compound	case	theory	remark	result
HF2⁻-induced splitting of the Hf–N bond in the oxidized hafnium nitride surface model HfF3-NH2 under aqueous conditions	pathway with the entering group first bound to the metal, at 1 M etchant with 3 more explicit waters	ωB97M-V/SMD//B3LYP-D4	this method missed its lab check; the change with temperature is unreliable; the metal has fewer neighbors than in many solids, so may react far more easily than its film; the metal may hold too few waters; ωB97M-V's barriers on metals are below measured ones	free energy of activation ΔG_act (80 °C, max. rise from reactants or any prior minimum) 46.0 kJ/mol; log10 of the pseudo-first-order Eyring rate constant per bond in s⁻¹ at 80 °C and 1 mol/L etchant 6.1
aqueous cleavage of the Si-O bond of SiF2-O in the ring SiF2O(SiH2O) (a cluster model of strained SiO2) by F⁻	3 extra explicit H2O, [etchant] = 1 M, associative pathway	ωB97M-V/SMD//B3LYP-D4	this method missed its lab check; the change with temperature is unreliable; rough, as its top isn't a saddle	free energy of activation ΔG_act (80 °C, max. rise from reactants or any prior minimum) 43.7 kJ/mol; log10 of the pseudo-first-order Eyring rate constant per bond in s⁻¹ at 80 °C and 1 mol/L etchant 6.4
aqueous Ge-O scission with HCl as the etching species (Ge(OH)F2-OSiH3 cluster for SiGe oxide)	3 extra explicit H2O, [preassociated etchant] = 1 M, associative mechanism	ωB97M-V/SMD//B3LYP-D4	this method missed its lab check; the change with temperature is unreliable; another path, with a much lower barrier, may be taken instead	free energy of activation ΔG_act (80 °C, max. rise from reactants or any prior minimum) 34.8 kJ/mol; log10 of the per-bond transition state theory rate in s⁻¹ at 80 °C with 1 M preformed etchant complex 7.7
aqueous SiF3-OSiH3 + HF2⁻ reaction (Si–O cleavage, SiO2 cluster model)	4 extra explicit H2O, [etchant] = 1 M, associative pathway	ωB97M-V/SMD//B3LYP-D4	this method missed its lab check; the change with temperature is unreliable	maximum Gibbs energy rise from the reactants or any on- or off-path minimum to a later transition state at 80 °C 34.5 kJ/mol; log10 of the pseudo-first-order Eyring rate constant per bond in s⁻¹ at 80 °C and 1 mol/L etchant 7.8